Formula; Space group; Theory; Result
GaTi2Li; Fm-3m, No. 225; r²SCAN; volume per atom 16 A^3/atom
Cd2Ge3O8; C2/m; r²SCAN; electron effective mass 0.27 m₀